When a neutral H vacancy defect (next to 9 H and 3 Lu) in H3Lu [P-3c1, trigonal] (24-atom cell) is calculated with HSE (remark: doubtful: the moment doesn't fit the electron count, so bands are partly filled on this k-mesh), the computed largest E_g near the Fermi energy is 0.242 eV, the computed electronic gap between occupied and empty levels is 0.000 eV, the total spin magnetic moment of the cell is 0.750 μB and the largest on-site spin moment is 0.043 μB.
When Sn substituting for S in cinnabar (HgS) [P3221] (1 in 12) is calculated with LDA, the ΔE_sub is 1.49 eV.
When substitutional Ge on the C site in CSi2 [I4_1/amd, tetragonal] (1 in 10) is calculated with HSE, the ΔE_sub is 0.52 eV.
We ran r²SCAN on Al4NiRh2Ru [P4mm, tetragonal] and found that its density of states within about 0.4 eV of the Fermi energy is 0.283 states/eV per atom.
We ran r²SCAN on GeMn3Ta2 [R-3m, rhombohedral] and found that its density of states within about 0.4 eV of the Fermi energy is 0.713 states/eV per atom, its electron spin polarization in an energy window around E_F is 5.74 % and its largest on-site spin moment is 2.058 μB.
When the (110) surface of TiW2Mn [F-43m] (10.8 Å film) is calculated with GGA-PBEsol, the surface energy per unit area is 3.15 J m⁻².
We ran r²SCAN+D3(BJ) on Au4Ge3MgSr2 [C222, orthorhombic] and found that its density of states within about 0.4 eV of the Fermi energy is 0.379 states/eV per atom.
We ran GGA-PBEsol on substitutional Co on the Fe site in FeSb3Zr5 [P6_3/mcm, hexagonal] (1 in 4) and found that its ΔE_sub is -0.43 eV.
We ran r²SCAN on the (101) surface of RhSn2 [I4/mcm] (8.5 Å film) (remark: doubtful) and found that its density of states within about 0.2 eV of the Fermi energy is 0.533 states/eV per atom.
When a (10-10) slab of Al3Ga2IrSc3 (about 12 Å thick (on the ordered crystal's own axes)) is calculated with LDA, the density of states within about 0.2 eV of the Fermi energy is 0.685 states/eV per atom.
We ran GGA-PBEsol on the (111) facet of Mg6NSi2 [Fm-3m, cubic] (14.6 Å film) and found that its workfunction is 3.91 eV.
We ran HSE on the (010) facet of FeMnS3 [P2_1/m, monoclinic] (11.3 Å film) and found that its density of states within about 0.2 eV of the Fermi energy is 0.181 states/eV per atom, its electron spin polarization in an energy window around E_F is 99.12 % and its largest on-site spin moment is 3.471 μB.
When Te substituting for Ge in half-Heusler TiPtGe [F-43m] (25% Te) is calculated with PBEsol+SOC (remark: doubtful: the moment doesn't fit the electron count, so bands are partly filled on this k-mesh), the computed largest E_g near the Fermi energy is 0.336 eV and the computed electronic gap between occupied and empty levels is 0.000 eV.
We ran mBEEF on neutral As on the Ga site in Al3As2GaN2 [P3m1, trigonal] (32-atom cell) and found that its density of states within about 0.4 eV of the Fermi energy is 0.089 states/eV per atom.
When a 2D sheet of BiGeSbTe4 [Pm, monoclinic] (1 layer) is calculated with r²SCAN+rVV10, the computed energy gap is 0.57 eV. In the lab, bulk BiGeSbTe4 (trigonal, R-3m) shows a band gap of 0.2 eV.
When CaSc2MoO6 [R3] is calculated with r²SCAN, the largest on-site spin moment is 1.266 μB.
When BiIn2O6Sb [R3, rhombohedral] is calculated with r²SCAN, the mass per unit volume is 7.271 g/cm3, the average nearest-neighbour interatomic distance is 2.088 Å, the lattice parameter along the a axis is 5.910 Å, the c-axis lattice parameter is 14.87 Å, the average distance between Bi and its 6 nearest neighbours is 2.464 Å and the average distance between Sb and its 6 nearest neighbours is 2.413 Å.
We ran PBEsol+D3 on LiNa3O4 [Cm, monoclinic] and found that its volume per atom is 12.5 Å^3/atom.
When a neutral Cs vacancy defect in CsCu3K2Sb2 [R-3m, rhombohedral] (32-atom cell, from the pure elements) is calculated with PET-OMat-S (machine-learned potential), the E_form is 1.23 eV.
We ran r²SCAN+D3(BJ) on HfS4Se2Zr2 [P-3m1, trigonal] and found that its computed largest E_g near the Fermi energy is 0.869 eV and its computed electronic gap between occupied and empty levels is 0.869 eV.
When a neutral Cu interstitial in NbCl3Br [C2/m] (30-atom cell) is calculated with DD-RSH-CAM, the computed largest E_g near the Fermi energy is 2.061 eV, the computed electronic gap between occupied and empty levels is 2.061 eV, the total spin magnetic moment of the cell is 1 μB and the largest on-site spin moment is 0.368 μB.
We ran HSE on the (10-10) surface of Mg6RhBi2 [P-62m] (21.1 Å film) and found that its workfunction is 3.77 eV.
We ran r²SCAN+rVV10 on the (101) facet of Hf2NNiZn [P4/nmm, tetragonal] (13.0 Å film) and found that its workfunction is 4.29 eV.
When substitutional Cl on the Te site (next to 1 Cd and 3 Zn) in Cd3HgTe6Zn2 [Pm, monoclinic] (1 in 12) is calculated with TPSS (remark: doubtful: it includes the strain energy of another functional's geometry), the ΔE_sub is 0.50 eV.